First-principles data

formula & system & functional & remark & result \\
\hline
free-standing (001) slab of polar orthorhombic (Pca21) ZrO2 with 6 cation layers & polar c axis, 27 Å² surface cell with 1 H2O adsorbed per face and 1 H⁺ moved from the P+ face to the P− face & HSE06 on r2SCAN+rVV10 geometries & not checked against measurements; sensitive to the arrangement of H; the k-mesh can miss a band edge & depth of the bulk conduction band minimum below the vacuum level of the positive polar face 2.02 eV; EA (bulk band edge, negative polar face) 1.01 eV \\
free-standing (011) slab of polar orthorhombic (Pca21) Hf0.5Zr0.5O2 with 8 cation layers & polarization along c, Hf and Zr on alternating planes, (1×2) surface cell of 75 Å² with 1 OH⁻ bound to the positive side and 1 H⁺ to the negative side & r2SCAN+rVV10 & not checked against measurements; sensitive to the arrangement of H; the k-mesh can miss a band edge & depth of the bulk conduction band minimum below the vacuum level of the positive polar face 2.03 eV; EA (bulk band edge, negative polar face) 2.67 eV \\
freestanding (10-10)-oriented α-Al2O3 (corundum structure, R-3c) film 9 cation layers thick & indices based on a 4.8 × 4.8 × 13.0 Å unit cell, bare surfaces & one-shot HSE06 on r2SCAN+rVV10 orbitals and geometries & not checked against measurements; the k-mesh can miss a band edge & average bulk-based EA of the two surfaces 0.56 eV \\
a free-standing (111) film of 5 cation layers cut from cubic (fluorite, Fm-3m) CeO2 & bare & one-shot HSE06 on r2SCAN+rVV10 orbitals and geometries & not checked against measurements; one-shot gaps come out too wide in this compound; the k-mesh can miss a band edge & E_vac − E_CBM averaged over both faces 2.74 eV; calculated energy gap (counting any surface states) 4.41 eV \\
free-standing (101) slab of polar orthorhombic (Pca21) HfO2 with 4 cation layers & P_s along c, 1 × (F⁻ adsorbed on the + face, F replacing O on the − face) per cell of area 36 Å² & r2SCAN+rVV10 & not checked against measurements; the k-mesh can miss a band edge & depth of the bulk conduction band minimum below the vacuum level of the positive polar face 2.38 eV; EA (bulk band edge, negative polar face) 3.08 eV \\
free-standing (110) film of 3 cation layers cut from zinc blende (F-43m) GaN & indices based on a 4.5 × 4.5 × 4.5 Å unit cell, bare surfaces & r2SCAN+rVV10 & not checked against measurements; the k-mesh can miss a band edge & average bulk-based EA of the two surfaces 3.89 eV \\
free-standing (100) film of 4 cation layers cut from body-centred tetragonal (P42/mnm) ZnO & indices based on a 5.5 × 5.5 × 3.3 Å unit cell, bare surfaces & HSE06 on r2SCAN+rVV10 geometries & not checked against measurements; the k-mesh can miss a band edge & average bulk-based EA of the two surfaces 4.34 eV \\
substrate-free film of 3 cation layers cut parallel to (110) from crystalline GeO2 of the α-PbO2 structure type (Pbcn) & indices based on a 4.3 × 5.3 × 4.8 Å unit cell, bare surfaces & one-shot HSE06 on r2SCAN+rVV10 orbitals and geometries & not checked against measurements; the k-mesh can miss a band edge & average bulk-based EA of the two surfaces 5.17 eV \\
a free-standing (110) film of 4 cation layers cut from anatase (I41/amd) TiO2 & bare & r2SCAN+rVV10 & not checked against measurements; the k-mesh can miss a band edge & average bulk-based EA of the two surfaces 4.58 eV \\
substrate-free film of 6 cation layers cut parallel to (100) from crystalline SnO2 of the α-PbO2 structure type (Pbcn) & Miller indices referred to a 4.7 × 5.7 × 5.2 Å cell, 2 HF adsorbed per 30 Å² surface cell on each side & one-shot HSE06 on r2SCAN+rVV10 orbitals and geometries & not checked against measurements; sensitive to the arrangement of H; a one-shot gap may be too wide; the k-mesh can miss a band edge & E_vac − E_CBM averaged over both faces 5.90 eV; calculated energy gap (counting any surface states) 3.62 eV \\
substrate-free (100) film of beta-Ga2O3 (C2/m) made up of 6 cationic layers & 2×1 slab with HF adsorbed on both sides, 2 per 35 Å² on each, indexed to a 12.2 × 3.0 × 5.8 Å cell & one-shot HSE06 on r2SCAN+rVV10 orbitals and geometries & not checked against measurements; sensitive to the arrangement of H; the k-mesh can miss a band edge & average bulk-based EA of the two surfaces 4.36 eV \\